Computed values

Crystal	Space group	Case	Method	Result
cubic K3NaNb4O12	#229	-2.4% (111) biaxial strain	r2SCAN	energy relative to the unstrained cell 16.79 meV/atom; mean in-plane stress, positive in tension -8.755 GPa
LiAgB2S4	I-4	+3.38% shear strain between [110] and [001]	r2SCAN	energy relative to the unstrained cell 2.644 meV/atom; shear stress 1.710 GPa
orthorhombic In2Al3PAs4	#44	+1% (001) biaxial strain	MACE-MPA-0+D3(BJ) (machine-learned potential)	energy relative to the unstrained cell 1.147 meV/atom; mean in-plane stress, positive in tension 0.746 GPa
CIF3	Cmc21	-0.75% biaxial strain in the (010) plane	r2SCAN+D3(BJ)	energy relative to the unstrained cell 0.541 meV/atom; mean in-plane stress, positive in tension -0.152 GPa
cubic MnCo	#221	[001] axis strained uniaxially by +4.5%	MEAM (force field)	energy relative to the unstrained cell -0.589 meV/atom; uniaxial stress, positive in tension -0.699 GPa
orthorhombic FeSi2	#64	-1.5% (100) biaxial strain	r2SCAN	energy relative to the unstrained cell 8.721 meV/atom; mean in-plane stress, positive in tension -7.828 GPa
Ge2Te5	C2/m	+5.4% shear strain between [100] and [010]	optPBE-vdW	energy relative to the unstrained cell 4.090 meV/atom; shear stress 0.710 GPa
purple plague (AuAl2)	#225	applied [001]–[110] shear of +1.5%	MACE-MPA-0 (machine-learned potential)	energy relative to the unstrained cell 0.758 meV/atom; shear stress 0.872 GPa
trigonal Ga8P4As3Sb	#156	[11-20] axis strained uniaxially by +2%	optPBE-vdW	energy relative to the unstrained cell 2.882 meV/atom; uniaxial stress, positive in tension 2.031 GPa
Mg5ZnSe3Te3	P3m1	+1.5% biaxial strain in the (11-20) plane	PET-MAD-S 1.6 (machine-learned potential)	energy relative to the unstrained cell 2.784 meV/atom; mean in-plane stress, positive in tension 1.039 GPa
tetragonal AgInSe2	-	+2.4% strain along the [001] axis, no transverse cell relaxation	rSCAN	energy relative to the unstrained cell 2.982 meV/atom; uniaxial stress, positive in tension 1.440 GPa
trigonal SiP2O6F2	#147	+0.75% (0001) biaxial strain	rev-vdW-DF2	energy relative to the unstrained cell 0.345 meV/atom; mean in-plane stress, positive in tension 0.976 GPa